r2SCAN, from the Fermi surface run on AcAl4 [Imma, orthorhombic] finished: average plasma frequency ωp = 4.40 eV
r2SCAN, from the Fermi surface run on Ru2Si [P-62m, hexagonal] finished: average plasma frequency ωp = 2.36 eV
PBEsol, from the Fermi surface run on Ni7Si [Fm-3m, cubic] finished: average plasma frequency ωp = 3.69 eV
r2SCAN, from the Fermi surface run on CoIrAl2 [Fm-3m, cubic] finished: average plasma frequency ωp = 4.42 eV
r2SCAN, from the Fermi surface run on Ni2ZrSn [Fm-3m, cubic] finished: average plasma frequency ωp = 4.00 eV
r2SCAN, from the Fermi surface run on ordered Zr0.5Ti0.5Ni [Amm2, orthorhombic] finished: average plasma frequency ωp = 3.26 eV
r2SCAN, from the Fermi surface run on TaNi [Cmcm, orthorhombic] finished: average plasma frequency ωp = 3.61 eV
r2SCAN, from the Fermi surface run on fluorite-type platinum dialuminide finished: average plasma frequency ωp = 8.19 eV
r2SCAN, from the Fermi surface run on WOs5Al7 [I4mm, tetragonal] finished: average plasma frequency ωp = 3.69 eV
r2SCAN, from the Fermi surface run on Ru3Si [P4/mmm, tetragonal] finished: average plasma frequency ωp = 5.86 eV
r2SCAN, from the Fermi surface run on WCoSi [Ama2, orthorhombic] finished: average plasma frequency ωp = 2.04 eV
r2SCAN, from the Fermi surface run on Ti2TaC2N [P63/mmc] finished: average plasma frequency ωp = 2.36 eV
r2SCAN, from the Fermi surface run on TaCo [Pm-3m] finished: average plasma frequency ωp = 3.66 eV
r2SCAN, from the Fermi surface run on ordered HfGa0.5Al0.5 [P21/c, monoclinic] finished: average plasma frequency ωp = 2.72 eV
r2SCAN, from the Fermi surface run on Y2Ni4Al3 [Cmce, orthorhombic] finished: average plasma frequency ωp = 3.27 eV
r2SCAN, from the Fermi surface run on SrNi2Al3 [Cmcm, orthorhombic] finished: average plasma frequency ωp = 3.37 eV